r2SCAN meta-GGA gives an O atom (bonded to 1 In and 2 Ga; 3.35 Å from the defect) at interstitial H (charge +1; as a hydroxyl; nearest metals In at 2.6 Å, In at 2.6 Å, In at 2.6 Å, Zn at 2.7 Å and Zn at 3.0 Å) in melt-quenched amorphous InGaZnO<sub>4</sub> (quench rate 3 K/ps) (remark: not checked against measurements; a learned potential made the glass; without the cell's charged background, about 0.2 eV higher per unit of positive charge; with the core hole its sign may differ) a ΔE<sub>B</sub>(O 1s, initial state) with respect to the pristine-film O average of 0.22 eV and an initial-state O 1s core-level binding energy shift relative to the same atom in the defect-free structure of -0.06 eV. r2SCAN meta-GGA gives an O vacancy holding two H (charge 0) in amorphous In-Ga oxide (In:Ga = 1:5) (remark: not checked against measurements; a learned potential made the glass; with the core hole its sign may differ; some sites include a lasting rearrangement of the glass) an initial-state O 1s core-level shift (CLS) in binding energy versus the same atoms in the pristine host, averaged first over O within a 4 Å radius of the defect and then over 8 defect sites of -0.04 eV, an initial-state O 1s core-electron binding energy shift (ΔCEBE) from the same atoms in the defect-free host, averaged over O within 4 Å of the defect, minimum of 8 sites sampled of -0.12 eV, an O 1s core-level shift ΔE<sub>B</sub> in the initial-state approximation, averaged over all O within 4 Å of the defect and referenced to those atoms without the defect (highest value among 8 sites) of 0.05 eV and a 1σ spread over 8 sites of the initial-state O 1s core-level shift, site-averaged over O atoms within 4 Å of the defect, relative to those atoms without the defect of 0.07 eV. r2SCAN meta-GGA gives an O atom (bonded to 4 In; 3.05 Å from the defect) at an O vacancy holding two H (charge 0; as two H on metals; the missing O was bonded to 3 In and 1 Zn; nearest metals In at 2.0 Å, In at 2.1 Å, In at 2.4 Å, Zn at 2.7 Å and In at 3.3 Å) in amorphous In-Zn oxide (In:Zn = 2:1) (remark: not checked against measurements; a learned potential made the glass; with the core hole its sign may differ) a ΔE<sub>B</sub>(O 1s, initial state) with respect to the pristine-film O average of 0.15 eV and an initial-state O 1s core-level binding energy shift relative to the same atom in the defect-free structure of -0.12 eV.